DFT results

When the recoil ejection of Cl from the surface of copper (110) (clean starting surface, added chlorine coverage 16.7 nm⁻²) (Cl atom 2.61 Å below the topmost atom, with 2 Cl-Cu bonds to the surface, recoil along the outward surface normal, 0.72 nm² cell, 0 K) is calculated with r²SCAN molecular dynamics (remark: this method missed its lab check on differences between elements' cohesive energies; the fragment may still share charge with the slab where its flight was stopped; it probably has to squeeze past another atom; from the kinematics of one elastic head-on hit from behind, so not a sputtering threshold), the E_min for He ions to deliver the threshold recoil is 15.3 eV, the E_min for Ne ions to deliver the threshold recoil is 6.03 eV, the E_min for Ar ions to deliver the threshold recoil is 5.59 eV, the E_min for Kr ions to deliver the threshold recoil is 6.67 eV, the E_min for Xe ions to deliver the threshold recoil is 8.32 eV and the min. e-beam energy for threshold recoil is 83.3 keV. We ran r²SCAN molecular dynamics on the recoil ejection of Pt from the surface of bare Pt(111) (kick 25° from the outward normal at a random open azimuth to the Pt atom, which has 9 Pt-Pt bonds to the surface and is outermost, 0.80 nm² cell at 0 K) (remark: this method missed its lab check on differences between elements' cohesive energies; r2SCAN probably overstates the slab's magnetism; a weaker kick sends it skimming sideways, and might free it in the end; from the kinematics of one elastic head-on hit from behind, so not a sputtering threshold) and found that its E_min for He ions to deliver the threshold recoil is 128 eV, its E_min for Ne ions to deliver the threshold recoil is 29.7 eV, its E_min for Ar ions to deliver the threshold recoil is 17.9 eV, its E_min for Kr ions to deliver the threshold recoil is 12.0 eV, its E_min for Xe ions to deliver the threshold recoil is 10.5 eV and its min. e-beam energy for threshold recoil is 575 keV. We ran r²SCAN molecular dynamics on the recoil ejection of C from the surface of 4H-SiC(0001), with one OH on each top Si atom (C atom 2.67 Å below the topmost atom, with 4 C-Si bonds to the surface, recoil along the outward surface normal, 0.98 nm² cell, 0 K) (remark: not checked against measurements; it passes close to another atom; from the kinematics of one elastic head-on hit from behind, so not a sputtering threshold) and found that its E_min for He ions to deliver the threshold recoil is 27.1 eV, its E_min for Ne ions to deliver the threshold recoil is 21.7 eV, its E_min for Ar ions to deliver the threshold recoil is 28.6 eV, its E_min for Kr ions to deliver the threshold recoil is 46.3 eV, its E_min for Xe ions to deliver the threshold recoil is 66.2 eV and its min. e-beam energy for threshold recoil is 101 keV. When the recoil ejection of Cl from the surface of initially bare TiN(111), ending in Ti, then modified (N replaced by 3 Cl: 1.1 per nm²) (chlorine at the very top of the slab, attached through 3 Cl–Ti bonds, recoiling perpendicularly outward, 0 K, 0.93 nm² cell) is calculated with r²SCAN molecular dynamics (remark: not checked against measurements; from the kinematics of one elastic head-on hit from behind, so not a sputtering threshold), the E_min for He ions to deliver the threshold recoil is 14.3 eV, the E_min for Ne ions to deliver the threshold recoil is 5.65 eV, the E_min for Ar ions to deliver the threshold recoil is 5.25 eV, the E_min for Kr ions to deliver the threshold recoil is 6.26 eV, the E_min for Xe ions to deliver the threshold recoil is 7.81 eV and the min. e-beam energy for threshold recoil is 78.4 keV.